DFT results

Q: What does r2SCAN+rVV10 give for NdSbTe (P4/nmm, no. 129) (remark: 4f moments left out)?
A: The magnetic moment is 0.0 μB/atom.

Q: What does DFT (r2SCAN) give for TiRh intermetallic (Cmcm, no. 63)?
A: The magnetic moment is 0.0 μB/atom.

Task: estimate the DFT-PBE result for Cu2PdGa intermetallic (F-43m, no. 216).
Answer: magnetic moment 0.0 μB/atom

Q: What does r2SCAN+rVV10 give for ClSe2Tl5 (P4/ncc, no. 130)?
A: The magnetic moment is 0.0 μB/atom.

Q: What does r2SCAN+rVV10 give for LiCdBSe3 (Cc)?
A: The magnetic moment is 0.0 μB/atom.

Q: What does DFT (r2SCAN) give for K2HgO2 (potassium mercury oxide) (I4/mmm, no. 139)?
A: The magnetic moment is 0.0 μB/atom.

Task: estimate the DFT (r2SCAN) result for CdCl2Li2O (Cmc21, no. 36).
Answer: magnetic moment 0.0 μB/atom

Q: What does DFT (r2SCAN) give for Rb2ZrO3 (rubidium zirconium oxide) (C2/m, no. 12)?
A: The magnetic moment is 0.0 μB/atom.

Q: What does DFT (r2SCAN) give for Li2Pb2O5 (lithium lead oxide) (C2/m, no. 12)?
A: The magnetic moment is 0.0 μB/atom.

Q: What does r2SCAN+rVV10 give for Li4AgCl5 (lithium silver chloride) (R-3m, no. 166)?
A: The magnetic moment is 0.0 μB/atom.

Q: What does DFT-PBEsol give for PdAu2O4 (palladium gold oxide) (P4/m, no. 83)?
A: The magnetic moment is 0.0 μB/atom.

Task: estimate the DFT (r2SCAN) result for Br3Li5O (P4/mmm, no. 123).
Answer: magnetic moment 0.0 μB/atom

Task: estimate the DFT (r2SCAN) result for ScN (scandium nitride) (P63/mmc, no. 194).
Answer: magnetic moment 0.0 μB/atom

Task: estimate the DFT (r2SCAN) result for Y2InAl3 intermetallic (P63/mmc, no. 194).
Answer: magnetic moment 0.0 μB/atom

Q: What does hybrid DFT (HSE06) give for LuTiNbO6 (lutetium titanium niobium oxide) (P1, no. 1)?
A: The magnetic moment is 0.0 μB/atom.

Q: What does vdW-DF-cx give for BaHgOTe (Cmc21, no. 36)?
A: The magnetic moment is 0.0 μB/atom.

Q: What does r2SCAN+rVV10 give for Cs2Ge2Br3Cl3 (P3m1)?
A: The magnetic moment is 0.0 μB/atom.

Task: estimate the r2SCAN+U result for BaSm2NiO5 (barium samarium nickel oxide) (Immm, no. 71) (remark: 4f moments left out).
Answer: magnetic moment 0.0 μB/atom

Q: What does DFT (r2SCAN) give for K2SO4 (Pnma)?
A: The magnetic moment is 0.0 μB/atom.

Task: estimate the DFT (r2SCAN) result for BaCu2GeSe4 (I222, no. 23).
Answer: magnetic moment 0.0 μB/atom

Task: estimate the DFT (r2SCAN) result for CrB-type VB (Cmcm).
Answer: magnetic moment 0.0 μB/atom

Q: What does DFT (r2SCAN) give for MgP3SiZn (Cc, no. 9)?
A: The magnetic moment is 0.0 μB/atom.

Task: estimate the r2SCAN+rVV10 result for NaInBr2 (sodium indium bromide) (R-3m, no. 166).
Answer: magnetic moment 0.0 μB/atom

Q: What does r2SCAN+rVV10 give for GePSbZn (Pna21, no. 33)?
A: The magnetic moment is 0.0 μB/atom.